crystal  system  functional  remark  result
low-density a-InGaZnO4 (ρ = 5.53 g/cm³)  O atom (bonded to 1 In and 3 Zn at 1.91 to 2.14 Å), defect-free, quenched sample 1  HSE06 on r²SCAN geometries  such values missed their lab check; a learned potential made the glass; the sign means little, as η is near 1  quadrupole coupling C_Q of ¹⁷O 2.51 MHz
amorphous InZnO_x (In/Zn = 1/1)  O atom (bonded to 2 In and 2 Zn; 3.56 Å from the defect) at an O vacancy (charge +2; the missing O was bonded to 1 In and 3 Zn; nearest metals Zn at 1.9 Å, In at 2.1 Å, Zn at 2.2 Å, Zn at 3.1 Å and Zn at 3.2 Å)  DFT (r2SCAN)  such values missed their lab check; a learned potential made the glass  quadrupole coupling C_Q of ¹⁷O 1.14 MHz; field-gradient asymmetry η 0.61
a-In–Ga–Zn–O with cation ratio In:Ga:Zn = 4:2:3  O atom (bonded to 2 In and 2 Zn; 3.38 Å from the defect) at an O vacancy holding one H (charge -1; as H on metal; the missing O was bonded to 1 In, 1 Ga and 2 Zn; nearest metals In at 1.4 Å, In at 2.1 Å, In at 2.1 Å, Zn at 3.0 Å and Ga at 3.4 Å)  DFT (r2SCAN)  such values missed their lab check; a learned potential made the glass; metals trap two of the electrons, and in HSE06 such forms are almost never as stable as charge +1  quadrupole coupling C_Q of ¹⁷O -1.89 MHz; field-gradient asymmetry η 0.81
a-In–Ga–Zn–O with cation ratio In:Ga:Zn = 1:3:2  O atom (bonded to 1 In, 1 Ga and 1 Zn; 2.98 Å from the defect) at an O vacancy holding one H (charge +1; as H on metal; the missing O was bonded to 3 Ga; nearest metals Ga at 1.7 Å, Ga at 1.9 Å, Ga at 2.0 Å, Zn at 3.5 Å and Zn at 3.5 Å)  HSE06 on r²SCAN geometries  such values missed their lab check; a learned potential made the glass  quadrupole coupling C_Q of ¹⁷O 5.05 MHz
a-In–Ga–Zn–O with cation ratio In:Ga:Zn = 10:1:1  O atom (bonded to 3 In; to 4 In without the defect; 3.93 Å from the defect) at an O vacancy (charge +2; the missing O was bonded to 2 In and 1 Ga; nearest metals In at 2.0 Å, In at 2.2 Å, Ga at 2.3 Å, In at 3.6 Å and Zn at 3.8 Å)  LAK on r²SCAN geometries  such values missed their lab check; a learned potential made the glass; includes a lasting rearrangement of the glass  quadrupole coupling C_Q of ¹⁷O 3.37 MHz
Ga2O3 (amorphous)  O atom (bonded to 3 Ga; 3.04 Å from the defect) at interstitial H (charge +1; as a hydroxyl; nearest metals Ga at 2.3 Å, Ga at 2.6 Å, Ga at 2.7 Å, Ga at 2.8 Å and Ga at 2.9 Å)  LAK on r²SCAN geometries  such values missed their lab check; a learned potential made the glass; includes a lasting rearrangement of the glass  quadrupole coupling C_Q of ¹⁷O 5.55 MHz
amorphous In-Ga-Zn oxide (In:Ga:Zn = 1:1:2)  O atom (bonded to 1 In, 1 Ga and 2 Zn at 1.88 to 2.12 Å), defect-free, quenched sample 2  LAK on r²SCAN geometries  such values missed their lab check; a learned potential made the glass  quadrupole coupling C_Q of ¹⁷O -2.37 MHz
amorphous GaZnO_x (Ga/Zn = 5/1)  O atom (bonded to 2 Ga and 1 Zn at 1.84 to 2.08 Å), defect-free, quenched sample 2  HSE06 on r²SCAN geometries  such values missed their lab check; a learned potential made the glass  quadrupole coupling C_Q of ¹⁷O 3.57 MHz